According to DFT-r2SCAN, LaPd5 (F-43m) has a compression modulus of 134 GPa.
At the PBEsol+U level, ordered Cd0.25Zn0.75Se (P-4m2) shows a volume per atom of 23.8 Å3/atom.
At the MACE-MPA-0 (machine-learned potential) level, rubidium cesium niobium oxide (Rb2CsNbO4) (Ama2) shows a highest zone-center phonon frequency of the computed cell of 749.8 1/cm and an energy relative to the I-42m ordering of 16.18 meV atom⁻¹.
According to optB88-vdW, As8Te3 (R-3m) (remark: doubtful: it includes the strain energy of another functional's geometry) has a ΔE_f of 0.07 eV per atom.